HSE06-D3(BJ)//r²SCAN+rVV10 gives the etch step (*O)3Si(OH) + HF(g) + NH3(g) → (*O)2SiF(OH) + *OH + NH3(g) (HF breaking the Si-O back bond, with NH3 as the proton's relay) on a-SiO<sub>2</sub> (1.4 free OH nm⁻²) (at the Si that starts bonded to O at 1.62, O at 1.63, O at 1.65 and O at 1.66 Å, whose 1.66 Å bond breaks, 1.45 nm² cell) (remark: one patch of a glass that a learned potential made; one site of one small amorphous model; the saddle covers only a later part of the step; the saddle may be that of another motion; the surface is metastable, as it has a lower form) a theoretical thin-slab energy gap at the reaction saddle point, taking surface states into account of 6.21 eV. r²SCAN ΔSCF gives Sb on Ge's site next to interstitial H in diamond-cubic Ge (Fd-3m) (at the measured lattice, charge 0, atom: Ge with 1 H at 1.60 Å, 3 Ge at 2.42 Å and 1 Sb at 3.03 Å, 1.6 Å from the defect) (remark: such values missed their lab check; one k-point can split like atoms by about 0.3 eV) a Ge 2p XPS chemical shift relative to the defect-free host of -0.23 eV, a Ge 2p initial-state CLS vs. defect-free bulk of -0.28 eV and a core-hole screening component of the germanium 2p XPS chemical shift vs. the defect-free crystal of 0.05 eV. r²SCAN+rVV10//rev-vdW-DF2 predicts that the reaction Ni(CH2CHCH2)(Cp)* → Ni(CH2CHCH)(Cp)* + H* on Al/Ni-terminated NiAl(110) precovered with 22.4 Ni per nm² (0.94 nm² cell) (remark: the same calculation in rev-vdW-DF2 missed its lab check on clean surfaces' barriers; the surface itself rearranges; may include the slab's own magnetism; the layer rearranges into a higher form than its reference, and a lower one may exist; only an estimate, as no saddle converged) has an apparent activation barrier, referenced to the gas-phase reactant of -2.88 eV. r²SCAN+rVV10//rev-vdW-DF2 predicts that the reaction RuF5* → RuF4* + F* on Al-terminated RuAl(100) precovered with 11.2 F per nm² (1.07 nm² surface supercell) (remark: the same calculation in rev-vdW-DF2 missed its lab check on clean surfaces' barriers; the surface itself rearranges; the layer rearranges into a higher form than its reference, and a lower one may exist) has an E<sub>a</sub> from the adsorbed reactant of 0.60 eV, an E<sub>a</sub>,rev (from separately adsorbed products) of 1.97 eV and a ΔΔE_TS (covered − clean, each vs. gas phase) of 3.16 eV. harmonic transition-state theory on rev-vdW-DF2 gives the CoH(PF<sub>3</sub>)<sub>4</sub>* → Co(PF<sub>3</sub>)<sub>4</sub>* + H* step on Si-terminated CoSi<sub>2</sub>(111) at a CH<sub>3</sub> precoverage of 4.0 nm⁻² (1.49 nm² cell) (remark: this method missed its lab check on clean surfaces' barriers; the saddle has no imaginary mode on a rigid slab; may be too fast, as any rise to the separated fragments isn't counted) a 200 °C forward rate constant, log10(k/s⁻¹) of 9.5, a 300 °C forward rate constant, log10(k/s⁻¹) of 10.0, a 400 °C forward rate constant, log10(k/s⁻¹) of 10.4 and a common logarithm of the reaction probability per surface collision from the gas phase at 300 °C, layer blocking not included of -3.9. HSE06-D3(BJ)//r²SCAN+rVV10 predicts that the etch step (*Si)3Si(CH3) + HF(g) → (*Si)2SiF(CH3) + *SiH (HF breaking the Si-Si back bond) on H-terminated Si(111) (one H per surface Si atom) (1.15 nm² cell) (remark: r2SCAN+rVV10 missed its lab check on barriers; a lower path may exist) has a forward barrier from the adsorbed state of 2.23 eV, a barrier height relative to the separated reactants of 2.07 eV and an energy barrier for the reverse reaction of 2.06 eV. LC-ωPBE-D3(BJ)/SMD//B3LYP-D4 with no outer waters gives the aqueous conversion of [Zn(C3H4N2)2(OH)(H2O)2]⁺ (trigonal bipyramidal, singlet, ligand bound by 2 ring N, protonated at ring N ×2) to [Zn(C3H3N2)(C3H4N2)(H2O)3]⁺ (trigonal bipyramidal, singlet, ligand bound by 2 ring N, protonated at ring N) (balanced by liquid water; ligand, in any protonation state: pyrazole) (remark: not checked against measurements) a ΔG° at 25 °C of 6.5 kJ/mol. HSE06 (partly with r²SCAN force constants) + T-matrix and Boltzmann transport gives a Co<sub>C</sub> center in beta-SiC (charge +2, 1 unpaired electron, Co relaxed off the site, like an interstitial beside a vacancy, no free-carrier scattering, 1e20 defects/cm³) (remark: the same calculation in r2SCAN missed its lab check on dopants that give free carriers; the defect's scattering is probably a little low; leaves out scattering by the defect's spin or reorientation; from a small supercell, whose images affect the defect strongly; rough, as a distortion around the defect is nearly unstable) a mean phonon-defect scattering rate τ⁻¹ at 2 THz from the force-constant perturbation V<sub>K</sub> alone of 2.0 ns⁻¹, a mean phonon-defect scattering rate τ⁻¹ at 3 THz from the force-constant perturbation V<sub>K</sub> alone of 26 ns⁻¹, a mean phonon-defect scattering rate τ⁻¹ at 4 THz from the force-constant perturbation V<sub>K</sub> alone of 420 ns⁻¹, a mean phonon-defect scattering rate τ⁻¹ at 6 THz from the force-constant perturbation V<sub>K</sub> alone of 120 ns⁻¹, a mean phonon-defect scattering rate τ⁻¹ at 8 THz from the force-constant perturbation V<sub>K</sub> alone of 150 ns⁻¹ and a mean phonon-defect scattering rate τ⁻¹ at 12 THz from the force-constant perturbation V<sub>K</sub> alone of 130 ns⁻¹.